Computed values

Q: What does r2SCAN+U+rVV10 give for Co₂Tl₃Cl₈ (space group C2/m, #12)?
A: The electrons per atom (filled shells, Tl 6s) is 1.9, the band centre from the Fermi level (filled shells, Tl 6s) is -3.07 eV, the electrons per atom (filled shells, Tl 6p) is 0.7, the electrons per atom (filled shells, Co 3d) is 7.2, the band centre from the Fermi level (filled shells, Co 3d) is -3.45 eV and the electrons per atom (filled shells, Cl 3p) is 5.5.

Q: What does r²SCAN give for AlRuZrSc (space group P4mm, #99)?
A: The electrons per atom (filled shells, Al 3p) is 2.4 and the band centre from the Fermi level (filled shells, Al 3p) is -2.78 eV.

Task: estimate the r2SCAN+rVV10 result for BiPdSb (space group P4/nmm, #129).
Answer: electrons per atom (filled shells, Sb 5s) 1.8, band centre from the Fermi level (filled shells, Sb 5s) -9.29 eV, electrons per atom (filled shells, Sb 5p) 3.2 and band centre from the Fermi level (filled shells, Sb 5p) -3.55 eV

Task: estimate the r2SCAN+rVV10 result for C₆H₉GdO₉ (space group P2₁, #4).
Answer: electrons per atom (filled shells, Gd 5d) 1.1, band centre from the valence band top (filled shells, Gd 5d) -3.83 eV, electrons per atom (filled shells, Gd 4f) 7.0, band centre from the valence band top (filled shells, Gd 4f) -2.47 eV, electrons per atom (filled shells, H 1s) 0.5 and band centre from the valence band top (filled shells, H 1s) -4.93 eV

Q: What does r2SCAN+rVV10 give for IrAg₃Br₇ (space group Cm, #8)?
A: The electrons per atom (filled shells, Ag 4d) is 9.8, the band centre from the Fermi level (filled shells, Ag 4d) is -2.75 eV, the electrons per atom (filled shells, Ir 5d) is 7.5, the band centre from the Fermi level (filled shells, Ir 5d) is -2.50 eV, the electrons per atom (filled shells, Br 4p) is 5.3 and the band centre from the Fermi level (filled shells, Br 4p) is -2.88 eV.

Q: What does r²SCAN give for GaPd₁₂La₃ (space group P4/mmm, #123)?
A: The electrons per atom (filled shells, Ga 4s) is 1.3, the band centre from the Fermi level (filled shells, Ga 4s) is -6.25 eV, the electrons per atom (filled shells, Ga 4p) is 1.8 and the band centre from the Fermi level (filled shells, Ga 4p) is -3.92 eV.

Task: estimate the r²SCAN result for ZnRuSc₂C (space group P4/mmm, #123).
Answer: electrons per atom (filled shells, C 2p) 3.4 and band centre from the Fermi level (filled shells, C 2p) -4.09 eV

Task: estimate the r²SCAN result for GaAgCu₂Sc₄ (space group R3̄m, #166).
Answer: electrons per atom (filled shells, Sc 3d) 1.9, band centre from the Fermi level (filled shells, Sc 3d) -1.84 eV, electrons per atom (filled shells, Cu 3d) 9.7, band centre from the Fermi level (filled shells, Cu 3d) -3.19 eV, electrons per atom (filled shells, Ag 4d) 9.7 and band centre from the Fermi level (filled shells, Ag 4d) -5.62 eV

Task: estimate the r²SCAN result for PtLaGeO (space group P4/nmm, #129).
Answer: electrons per atom (filled shells, Ge 4s) 1.5, band centre from the Fermi level (filled shells, Ge 4s) -8.97 eV, electrons per atom (filled shells, Ge 4p) 2.8, band centre from the Fermi level (filled shells, Ge 4p) -3.64 eV, electrons per atom (filled shells, O 2p) 4.7 and band centre from the Fermi level (filled shells, O 2p) -4.24 eV

Q: What does r²SCAN give for InAg₄F₈ (space group R3̄m, #166)?
A: The electrons per atom (filled shells, Ag 4d) is 9.8, the band centre from the Fermi level (filled shells, Ag 4d) is -2.10 eV, the electrons per atom (filled shells, In 5s) is 0.4, the band centre from the Fermi level (filled shells, In 5s) is -6.56 eV, the electrons per atom (filled shells, In 5p) is 0.5 and the band centre from the Fermi level (filled shells, In 5p) is -5.02 eV.

Q: What does r2SCAN+rVV10 give for C₄H₆Ag₂F₆O₇S₂ (space group P1̄, #2)?
A: The electrons per atom (filled shells, O 2p) is 4.8, the band centre from the valence band top (filled shells, O 2p) is -4.23 eV, the electrons per atom (filled shells, S 3p) is 1.4, the band centre from the valence band top (filled shells, S 3p) is -7.09 eV, the electrons per atom (filled shells, F 2p) is 5.1 and the band centre from the valence band top (filled shells, F 2p) is -6.45 eV.

Q: What does r2SCAN+U+rVV10 give for Mn₂CuTlCl₈ (space group P3̄, #147)?
A: The electrons per atom (filled shells, Tl 6s) is 2.0, the band centre from the valence band top (filled shells, Tl 6s) is -3.03 eV, the electrons per atom (filled shells, Tl 6p) is 0.7, the electrons per atom (filled shells, Cu 3d) is 9.2, the band centre from the valence band top (filled shells, Cu 3d) is -3.34 eV and the electrons per atom (filled shells, Mn 3d) is 5.2.

Task: estimate the r2SCAN+rVV10 result for Y8PdS3 (space group P63mc).
Answer: electrons per atom (filled shells, Y 4d) 2.0, band centre from the Fermi level (filled shells, Y 4d) -1.91 eV, electrons per atom (filled shells, Pd 4d) 9.2, band centre from the Fermi level (filled shells, Pd 4d) -3.96 eV, electrons per atom (filled shells, S 3p) 4.6 and band centre from the Fermi level (filled shells, S 3p) -5.19 eV

Task: estimate the r²SCAN result for Zn₂Pt₅Ge (space group Pbam, #55).
Answer: electrons per atom (filled shells, Pt 5d) 9.2, band centre from the Fermi level (filled shells, Pt 5d) -3.50 eV, electrons per atom (filled shells, Zn 3d) 10, band centre from the Fermi level (filled shells, Zn 3d) -7.39 eV, electrons per atom (filled shells, Ge 4s) 1.4 and band centre from the Fermi level (filled shells, Ge 4s) -10.17 eV

Task: estimate the r²SCAN result for RhFeCo₂Se₆ (space group R3, #146).
Answer: electrons per atom (filled shells, Se 4p) 4.4 and band centre from the Fermi level (filled shells, Se 4p) -3.97 eV

Q: What does r²SCAN give for Ag₃NiY₄ (space group P4/mmm, #123)?
A: The electrons per atom (filled shells, Y 4d) is 2.2, the band centre from the Fermi level (filled shells, Y 4d) is -1.89 eV, the electrons per atom (filled shells, Ni 3d) is 8.9, the band centre from the Fermi level (filled shells, Ni 3d) is -1.69 eV, the electrons per atom (filled shells, Ag 4d) is 9.7 and the band centre from the Fermi level (filled shells, Ag 4d) is -5.26 eV.

Q: What does r²SCAN give for Zn₃Cu₇ (space group C2/m, #12)?
A: The electrons per atom (filled shells, Cu 3d) is 9.8, the band centre from the Fermi level (filled shells, Cu 3d) is -3.25 eV, the electrons per atom (filled shells, Zn 3d) is 10 and the band centre from the Fermi level (filled shells, Zn 3d) is -7.76 eV.

Q: What does r2SCAN+rVV10 give for Sc₂PbSe₄ (space group Pnma, #62)?
A: The electrons per atom (filled shells, Pb 6s) is 2.0, the band centre from the valence band top (filled shells, Pb 6s) is -7.23 eV, the electrons per atom (filled shells, Pb 6p) is 1.5, the electrons per atom (filled shells, Sc 3d) is 1.6, the electrons per atom (filled shells, Se 4p) is 4.7 and the band centre from the valence band top (filled shells, Se 4p) is -2.16 eV.

Task: estimate the r²SCAN result for Sc₄SiTe₃ (space group I4/mmm, #139).
Answer: electrons per atom (filled shells, Sc 3d) 1.9, band centre from the Fermi level (filled shells, Sc 3d) -2.71 eV, electrons per atom (filled shells, Si 3p) 3.4, band centre from the Fermi level (filled shells, Si 3p) -2.09 eV, electrons per atom (filled shells, Te 5s) 1.7 and band centre from the Fermi level (filled shells, Te 5s) -12.72 eV

Task: estimate the r²SCAN result for NiLaSb₂ (space group P4/nmm, #129).
Answer: electrons per atom (filled shells, La 5d) 2.2, band centre from the Fermi level (filled shells, La 5d) -2.57 eV, electrons per atom (filled shells, La 4f) 0.2, band centre from the Fermi level (filled shells, La 4f) -1.66 eV, electrons per atom (filled shells, Ni 3d) 9.0 and band centre from the Fermi level (filled shells, Ni 3d) -1.70 eV

Q: What does r²SCAN give for Cu₃S₂ (space group Cm, #8)?
A: The electrons per atom (filled shells, Cu 3d) is 9.7, the band centre from the Fermi level (filled shells, Cu 3d) is -2.42 eV, the electrons per atom (filled shells, S 3p) is 4.9 and the band centre from the Fermi level (filled shells, S 3p) is -4.16 eV.

Q: What does r²SCAN give for Pt₂GdGe₂ (space group P4/nmm, #129)?
A: The electrons per atom (filled shells, Gd 5d) is 2.1, the band centre from the Fermi level (filled shells, Gd 5d) is -2.87 eV, the electrons per atom (filled shells, Gd 4f) is 7.1, the band centre from the Fermi level (filled shells, Gd 4f) is -5.81 eV, the electrons per atom (filled shells, Pt 5d) is 9.0 and the band centre from the Fermi level (filled shells, Pt 5d) is -4.12 eV.

Task: estimate the r²SCAN result for Cs3AuGe4 (space group Pmmn).
Answer: electrons per atom (filled shells, Ge 4p) 2.9 and band centre from the valence band top (filled shells, Ge 4p) -1.91 eV

Q: What does r2SCAN+rVV10 give for C14H19NO (space group C2)?
A: The electrons per atom (filled shells, C 2p) is 2.9, the band centre from the valence band top (filled shells, C 2p) is -4.40 eV, the electrons per atom (filled shells, H 1s) is 0.7, the band centre from the valence band top (filled shells, H 1s) is -5.16 eV, the electrons per atom (filled shells, O 2p) is 4.7 and the band centre from the valence band top (filled shells, O 2p) is -2.50 eV.

Q: What does r²SCAN give for Ga₂AuPdCa (space group I4̄m2, #119)?
A: The electrons per atom (filled shells, Pd 4d) is 9.4, the band centre from the Fermi level (filled shells, Pd 4d) is -3.17 eV, the electrons per atom (filled shells, Au 5d) is 9.6, the band centre from the Fermi level (filled shells, Au 5d) is -5.23 eV, the electrons per atom (filled shells, Ga 4s) is 1.3 and the band centre from the Fermi level (filled shells, Ga 4s) is -6.74 eV.

Task: estimate the r2SCAN+rVV10 result for C8H20N2O2Sn (space group Aea2).
Answer: electrons per atom (filled shells, Sn 5p) 1.4, band centre from the valence band top (filled shells, Sn 5p) -2.04 eV, electrons per atom (filled shells, C 2p) 3.0, band centre from the valence band top (filled shells, C 2p) -5.94 eV, electrons per atom (filled shells, O 2p) 4.8 and band centre from the valence band top (filled shells, O 2p) -2.98 eV

Task: estimate the r²SCAN result for Ba2Mg5In5 (space group Pmmm).
Answer: electrons per atom (filled shells, Ba 5p) 6.0, band centre from the Fermi level (filled shells, Ba 5p) -14.03 eV, electrons per atom (filled shells, In 5s) 1.5, band centre from the Fermi level (filled shells, In 5s) -5.37 eV, electrons per atom (filled shells, In 5p) 2.8 and band centre from the Fermi level (filled shells, In 5p) -2.37 eV

Q: What does r2SCAN+rVV10 give for Fe₄TeSe₃ (space group Amm2, #38)?
A: The electrons per atom (filled shells, Fe 3d) is 6.6, the band centre from the valence band top (filled shells, Fe 3d) is -3.13 eV, the electrons per atom (filled shells, Te 5s) is 1.9, the band centre from the valence band top (filled shells, Te 5s) is -11.73 eV, the electrons per atom (filled shells, Te 5p) is 4.5 and the band centre from the valence band top (filled shells, Te 5p) is -3.26 eV.

Q: What does r²SCAN give for CsAgTiO3 (space group C2/c)?
A: The electrons per atom (filled shells, O 2p) is 5.0 and the band centre from the valence band top (filled shells, O 2p) is -2.64 eV.

Q: What does r2SCAN+rVV10 give for C16H14CoN4O2S2 (space group P-1)?
A: The electrons per atom (filled shells, N 2p) is 3.7, the band centre from the valence band top (filled shells, N 2p) is -4.84 eV, the electrons per atom (filled shells, H 1s) is 0.7, the band centre from the valence band top (filled shells, H 1s) is -6.19 eV, the electrons per atom (filled shells, S 3p) is 4.3 and the band centre from the valence band top (filled shells, S 3p) is -2.84 eV.

Q: What does r²SCAN give for Al₂IrFe (space group Fm3̄m, #225)?
A: The electrons per atom (filled shells, Fe 3d) is 7.1, the band centre from the Fermi level (filled shells, Fe 3d) is -1.26 eV, the electrons per atom (filled shells, Ir 5d) is 8.2, the band centre from the Fermi level (filled shells, Ir 5d) is -3.37 eV, the electrons per atom (filled shells, Al 3p) is 2.2 and the band centre from the Fermi level (filled shells, Al 3p) is -4.35 eV.

Task: estimate the r²SCAN result for W₃V₁₃ (space group Amm2, #38).
Answer: electrons per atom (filled shells, V 3d) 4.0, band centre from the Fermi level (filled shells, V 3d) -1.35 eV, electrons per atom (filled shells, W 5d) 5.1 and band centre from the Fermi level (filled shells, W 5d) -2.32 eV